First-principles data

4H-SiC, boron–oxygen complex (BC–OC), 4H polytype, -1 charge state, C1 symmetry
functional: r2SCAN meta-GGA
mean distance from O to 2 Si neighbours (for the defect's O): 1.660 Å
mean distance from B to 4 Si neighbours (for the defect's B): 1.953 Å
net spin moment: 0 μB

diamond cubic Si in Fd-3m, Te on Si's site next to interstitial O, charge 0, Cs symmetry
functional: PBEsol at r2SCAN's lattice
mean distance from O to 2 Si neighbours (for the defect's O, 64-site cell, one k-point): 1.636 Å